First-principles data

[DFT-r2SCAN] HgSnAs2 (I-42d), neutral interstitial helium atom, 32-site supercell, all Δμ = 0 relative to the elemental phases: ΔEf = 0.57 eV
[DFT-PBEsol] Rb4PbBr6 (R-3c), neutral vacancy on the bromine sublattice, 44-site supercell, all Δμ = 0 relative to the elemental phases: ΔEf = 3.28 eV
[r2SCAN+D3(BJ)-ATM] Li4Sr3Ge2N6 (C2/m), neutral vacancy on the nitrogen sublattice (4-fold site), simulation box of 45 atoms (remark: doubtful: the result may have an error that comes from the set-up or the analysis): highest spin magnetic moment among all atomic sites = 0.062 μB
[DFT-r2SCAN] In2SeS (Pmn21): direction-averaged hole mass mh (harmonic mean) = 0.552 m_e